DFT results

With PET-OMAD-S (machine-learned potential), we obtain for In$_{2}$AlSbAs$_{2}$ (space group Cm, No. 8) a G$_{VRH}$ of 25.19 GPa, a modulus of elasticity (Hill average) of 65.19 GPa, a ν (Hill average) of 0.294, a H$_{V}$ (empirical estimate) of 3.804 GPa, a longitudinal wave speed c$_{L}$ in a polycrystal of 4.082 km s⁻¹ and a transverse acoustic velocity v$_{T}$ in polycrystalline form of 2.205 km s⁻¹.